Al1 N3 Zr4 [#194], C_N (site 1 of 2), substitution level 1/18 | MACE-MPA-0 (machine-learned potential) | ΔE_sub: 1.23 eV